First-principles data

Sc2Te [I4/mmm, tetragonal] by HSE06 -> density of states within about 0.4 eV of the Fermi level 0.703 states/eV per atom
NiAg8In5 [Pm, monoclinic], neutral Ni-on-Ag antisite defect (site 7 of 8), 28 atoms per supercell, pure elements as reference by r2SCAN -> formation energy 0.40 eV
Ta2WVS8 [P-6m2, hexagonal], Bi dopant on a S site (site 4 of 4), sublattice concentration 1/24 by HSE06+D3(BJ) -> density of states within about 0.4 eV of the Fermi level 0.251 states/eV per atom, spin polarisation near the Fermi level -2.06 %, largest spin moment on one atom 1.081 μB
ordered SrS0.8Se0.2 (100) [C2/m, monoclinic], film 18.4 angstroms in thickness by PBEsol -> electron affinity 2.50 eV
Co4AgSe8 [I-4m2, tetragonal] by AM05 -> density of states within about 0.4 eV of the Fermi level 0.626 states/eV per atom
Ca4AuGa3 [Pmm2, orthorhombic], Ag dopant on an Au site, sublattice concentration 1/4 by SevenNet-l3i5 (machine-learned potential) (remark: doubtful: it relaxed to a cell whose proportions differ from the given one's by over 8%) -> substitution energy 1.14 eV
ordered ZnS0.375Te0.625 [Pm, monoclinic], neutral Zn vacancy (site 5 of 8), simulation box of 32 atoms by HSE06 (remark: doubtful: the run may have ended in a false, metastable or unconverged electronic or spin state) -> calculated widest gap near the Fermi level 1.478 eV, calculated gap between filled and empty levels 0.000 eV
LaCuO3 [R-3c], Na substituting for La, 1 in 8 by PBEsol+DMFT -> largest lasting moment of a d shell in the paramagnet 0.052 μB, largest instantaneous moment of a d shell 0.933 μB